Calculated properties

monoclinic Pd8LaP2 (C2/m) was studied in DFT (r2SCAN), where its volume equals 16.3 Å³ per atom.

Within DFT (r2SCAN), monoclinic YSi (P2_1/m) is found to have a volume of 21.7 Å³ per atom.